Calculated properties

At the r2SCAN+rVV10 level, Hf(MeCp)2Me(OMe) adsorbed on amorphous SiO2 with 4.1 F per nm² (0.69 intact molecules per nm²) (remark: partly dissociated, with a bond stretched by over 18%; one small patch, and a learned potential made the glass; the surface is metastable, as it has a lower form) shows a deformation energy of the substrate of 3.07 eV, an E(adsorbate in adsorbed geometry) − E(relaxed free adsorbate) of 1.63 eV, an interaction term of the adsorption energy, with adsorbate and surface in their deformed geometries of -5.56 eV and a nonlocal correlation contribution to the adsorption energy (dispersion) of -0.69 eV.